compound & symmetry & system & method & remark & lowest stable net charge [e] \\
\hline
3R-molybdenum disulphide & R3m, No. 160 & Mg at the Mo position (Mg$_\text{Mo}$) & hybrid DFT (HSE06) & a charge may not be stable & -3 \\
alpha-aluminum oxide & R$\bar{3}$c, No. 167 & Mo at the Al position (Mo$_\text{Al}$) & DD-RSH-CAM & a charge may not be stable; a further charge may be stable & -5 \\
4H-silicon carbide & - & Sr at the C position (Sr$_\text{C}$), on the 2a site with 4 Si neighbours at a mean 1.89 Å & r²SCAN with HSE06 band edges & - & -1 \\
β-MoSi2 & P6222 & Se on Si's site & DD-RSH-CAM & this method missed its lab check & 0.00 \\